First-principles data

## monoclinic Ga₂O₃, Be atom occupying a Ga lattice site neighboring a Ti atom occupying a Ga lattice site (Be(Ga)–Ti(Ga)), charge +1, spin 1/2, on the Ga site with 4 O at a mean 1.84 Å and the Ga site with 6 O at a mean 2.00 Å, about Cs symmetry, nucleus: Be with 4 O at 1.59 to 1.92 Å, part of the defect, 1.92 Å from the atom with the most spin
HSE06 results
⁹Be isotropic hyperfine interaction constant a: 2.46 MHz
⁹Be anisotropic hyperfine parameter b (A∥ = a + 2b): -1.10 MHz
⁹Be nuclear quadrupolar coupling constant C_Q: 1.17 MHz
EFG asymmetry parameter η: 0.43
net unpaired spin inside the atomic Voronoi polyhedron: -0.006 electrons
s-projected spin magnetization within the atom's PAW sphere: -0.002 electrons

## hexagonal GaN, Be atom occupying a Ga lattice site neighboring a Mg atom occupying a Ga lattice site (Be(Ga)–Mg(Ga)), charge -1, spin 1/2, about C1 symmetry, nucleus: Be with 4 N at 1.79 to 1.83 Å, part of the defect, 1.83 Å from the atom with the most spin
HSE06 results
⁹Be isotropic hyperfine interaction constant a: 4.58 MHz
⁹Be anisotropic hyperfine parameter b (A∥ = a + 2b): -0.99 MHz
⁹Be nuclear quadrupolar coupling constant C_Q: 0.42 MHz
EFG asymmetry parameter η: 0.37
net unpaired spin inside the atomic Voronoi polyhedron: -0.004 electrons
s-projected spin magnetization within the atom's PAW sphere: -0.003 electrons